DFT results

potassium acid fluoride (KHF2) [P63/mmc], on the lattice of TlHF2 by r²SCAN (remark: doubtful) -> hole effective mass (harmonic mean over directions) 6.825 m0
rhombohedral elemental sulfur [R-3] by HLE17 (remark: doubtful) -> hole effective mass (harmonic mean over directions) 4.072 m0
ordered Cd0.25Mg0.75S0.625Te0.375 [P3m1], +1% biaxial strain in the (0001) plane by r²SCAN -> hole effective mass (harmonic mean over directions) 0.388 m0, E_strain 1.343 meV per atom, average in-plane stress (tensile positive) 0.850 GPa
ordered PbS0.25Se0.5Te0.25 [C2/m], +1.5% biaxial strain in the (001) plane by r²SCAN (remark: doubtful) -> hole effective mass (harmonic mean over directions) 0.157 m0
ordered Rb0.5K0.5HSO3 [P1], +3% uniaxial strain along [001] by r²SCAN (remark: doubtful) -> hole effective mass (harmonic mean over directions) 4.501 m0
hafnium(IV) silicate (HfSiO4) [Cmmm] by WC -> hole effective mass (harmonic mean over directions) 1.688 m0
AuTl2K3O2Te [P-4m2] by LDA -> hole effective mass (harmonic mean over directions) 0.731 m0
C24H16 [P21], at 4 GPa by non-SCC DFTB+LJ (tight binding) -> hole effective mass (harmonic mean over directions) 6.842 m0
HgMg2S2Te [Cmc21] by r²SCAN -> hole effective mass (harmonic mean over directions) 0.502 m0
SbCr2AlO6 [R3] by PBEsol -> hole effective mass (harmonic mean over directions) 2.991 m0, polycrystalline shear modulus in the Voigt-Reuss-Hill approximation 77.81 GPa, isotropic Young's modulus in the Voigt–Reuss–Hill (VRH) scheme 205.8 GPa, elastic constant C11 320.6 GPa, elastic constant C12 166.5 GPa, elastic constant C13 141.4 GPa
VGa3O7 [R3m] by r²SCAN -> hole effective mass (harmonic mean over directions) 2.028 m0
ordered CsMgZn3As1.5P1.5 [Fmm2], Fmm2 order with 57% unlike pairs by PBEsol (remark: doubtful: the gap is so narrow that the bands may be inverted) -> hole effective mass (harmonic mean over directions) 0.284 m0
Al2In2PbSrTe8 [P422] by r²SCAN -> hole effective mass (harmonic mean over directions) 0.615 m0, polycrystalline shear modulus in the Voigt-Reuss-Hill approximation 14.36 GPa, isotropic Young's modulus in the Voigt–Reuss–Hill (VRH) scheme 36.33 GPa, elastic constant C11 37.63 GPa, elastic constant C12 20.44 GPa
As2STe2 [R-3m] by TM -> hole effective mass (harmonic mean over directions) 0.321 m0
C4H4N6Te5 [P21/c] by MS-B86bl -> hole effective mass (harmonic mean over directions) 2.355 m0
CsHgInCl6 [P312] by PBEsol (remark: doubtful) -> hole effective mass (harmonic mean over directions) 4.291 m0
C20H14N4 [P-1], at 1.5 GPa by SCC-DFTB+LJ (tight binding) (remark: doubtful) -> hole effective mass (harmonic mean over directions) 7.183 m0
AuMgRbTe2 [Cmme] by PBEsol (remark: doubtful) -> hole effective mass (harmonic mean over directions) 0.571 m0
Sr2SnO4 [P21/c] by optB88-vdW (remark: doubtful) -> hole effective mass (harmonic mean over directions) 3.923 m0
C6H6N2O2Te [P-1], +2% biaxial strain in the (001) plane, other dimensions held by r2SCAN+D3(BJ) -> hole effective mass (harmonic mean over directions) 2.432 m0
CH7N7O4 [Pc], +3.6% biaxial strain in the (001) plane, other dimensions held by r2SCAN+D4 (remark: doubtful) -> hole effective mass (harmonic mean over directions) 5.920 m0
beryllium selenide (BeSe) [P63/mmc] by r²SCAN -> hole effective mass (harmonic mean over directions) 0.393 m0
Sr2AsCl [R-3m] by r²SCAN -> hole effective mass (harmonic mean over directions) 0.713 m0, polycrystalline shear modulus in the Voigt-Reuss-Hill approximation 19.31 GPa, isotropic Young's modulus in the Voigt–Reuss–Hill (VRH) scheme 47.97 GPa, elastic constant C11 66.10 GPa, elastic constant C12 20.24 GPa
HfSc2MgO6 [R-3] by PBEsol -> hole effective mass (harmonic mean over directions) 2.900 m0, polycrystalline shear modulus in the Voigt-Reuss-Hill approximation 73.65 GPa, isotropic Young's modulus in the Voigt–Reuss–Hill (VRH) scheme 184.7 GPa, elastic constant C11 347.8 GPa, elastic constant C12 121.7 GPa
AlSc2AgO5 [P3m1] by LDA+U (remark: doubtful) -> hole effective mass (harmonic mean over directions) 1.634 m0
C4H6N4O3Se2 [P-1], -2.4% biaxial strain in the (100) plane by r2SCAN+D3(BJ)-ATM (remark: doubtful) -> hole effective mass (harmonic mean over directions) 5.511 m0
C6H4S4 [P-1], at 1 GPa by MGGAC -> hole effective mass (harmonic mean over directions) 2.107 m0
indium gallium zinc oxide (InGaZnO4) [R3m], +0.5% biaxial strain in the (10-10) plane by PBEsol (remark: doubtful) -> hole effective mass (harmonic mean over directions) 1.051 m0
C3H20N4Se10 [Fmm2] by rVV10 (remark: doubtful) -> hole effective mass (harmonic mean over directions) 2.604 m0
ordered GaSe0.5S0.5 [R3m], +1% biaxial strain in the (0001) plane by rev-vdW-DF2 -> hole effective mass (harmonic mean over directions) 0.273 m0, E_strain 1.494 meV per atom, average in-plane stress (tensile positive) 1.121 GPa
In2Sc3YN6 [Amm2], -3.6% biaxial strain in the (001) plane by r²SCAN (remark: doubtful: two programs disagree under PBEsol) -> hole effective mass (harmonic mean over directions) 0.519 m0
GaSCl [Amm2] by rev-vdW-DF2 -> hole effective mass (harmonic mean over directions) 1.635 m0